Simulation summary

the reaction TaCp2N* → TaCpN* + (Cp)* on N-terminated ε-TaN(10-11) | rev-vdW-DF2 | d(Ta–C) at the transition state for the bond being cleaved 3.29 Å | TS imaginary mode frequency with a frozen slab (absolute value) 2 cm⁻¹ | Bader charge on the adsorbate in the transition state (net) -1.45 e | ZPE correction to the forward barrier -0.01 eV